{"formula": "tetragonal ScLaZnO4", "sg": "I4mm, tetragonal", "xc": "DFT-PBEsol", "formation energy [eV per atom]": -2.64}
{"formula": "rhombohedral PtMoK4F12", "sg": "R-3m, rhombohedral", "xc": "PET-OMat-S (machine-learned potential)", "lowest optical phonon frequency at Γ (imaginary shown as negative) [cm^-1]": -60.66}
{"formula": "C54 TiSi2", "sg": "Fddd, orthorhombic", "case": "under biaxial strain of -2.4% in the (010) plane", "xc": "DFT-PBE", "DOS(E_F) [states/eV per atom]": 0.370, "ΔE vs. the undeformed cell [meV per atom]": 24.33, "mean in-plane stress (negative in compression) [GPa]": -11.90}
{"formula": "tetragonal CuLaOS", "sg": "P4/nmm, tetragonal", "case": "under biaxial strain of -1% in the (001) plane", "xc": "DFT-PBEsol", "remark": "without LO-TO splitting", "ω_max(Γ) [cm^-1]": 474}
{"formula": "Zn2STe", "sg": "P3m1", "case": "at 1.5 GPa", "experiment": "ZnS0.5Te0.5 (alloy) at ambient pressure: band gap = 2.36 eV", "xc": "HSE06@PBE", "calculated energy band gap [eV]": 1.05}
{"formula": "Cd3SSe2", "sg": "I-4m2", "xc": "PBE0", "calculated energy band gap [eV]": 2.34}
{"formula": "hexagonal ReNbS4", "sg": "P-6m2, hexagonal", "xc": "rVV10", "DOS within ~0.2 eV of E_F [states/eV per atom]": 0.733, "spin polarisation of the electronic states near the Fermi level [%]": 7.32, "largest single-site spin moment (m_max) [μB]": 0.206}
{"formula": "ScBi2SbTe6", "sg": "R3m", "xc": "r2SCAN+rVV10", "calculated E_g^dir [eV]": 0.627}